First-principles data

polar Pca2₁ ZrO2 containing Be on 3.12% of cation sites together with compensating O-site vacancies on 1.56% of O sites, σ = 0, single SQS configuration, Zr31BeO63
functional: GGA-PBEsol
orientationally averaged static dielectric constant, clamped cell: 29.8
low-frequency dielectric constant along [100], the long axis, at constant strain: 23.6
static dielectric constant along b at fixed strain: 29.9
low-frequency dielectric constant along [001], the polar axis, at constant strain: 35.8

polar o-HfO2 co-doped on the cation sublattice with Al (3.12%) and V (3.12%), σ = 0, single SQS configuration, Hf30AlVO64
functional: GGA-PBEsol
orientationally averaged static dielectric constant, clamped cell: 26.1
low-frequency dielectric constant along [100], the long axis, at constant strain: 24.1
static dielectric constant along b at fixed strain: 27.5
low-frequency dielectric constant along [001], the polar axis, at constant strain: 26.7

monoclinic (P21/c) ZrO2, clamped to the polar phase's (011) plane at -3% biaxial strain, in its own lowest orientation
functional: r²SCAN+rVV10
remark: not checked against measurements
orientationally averaged static dielectric constant, clamped cell: 20.6
static permittivity normal to the film (at fixed strain, with its long axis at about 45° to the film's normal, its twofold axis in the film's plane and the normal within its acute angle): 19.2
mean high-frequency relative permittivity: 4.85
lowest principal clamped static permittivity ε^S: 16.7
middle principal static relative permittivity at fixed strain: 20.7
largest principal static dielectric constant at fixed strain: 24.4

Hf0.5Zr0.5O2 in the tetragonal P42/nmc structure with Y replacing 3.12% of the cations and H replacing 1.56% of the anions, σ = 0, single SQS configuration, Zr16Hf15YO63H
functional: r²SCAN+rVV10
remark: this method missed its lab check; functionals disagree widely
orientationally averaged static dielectric constant, clamped cell: 60.1
lowest principal clamped static permittivity ε^S: 18.0
middle principal static relative permittivity at fixed strain: 79.9
largest principal static dielectric constant at fixed strain: 82.5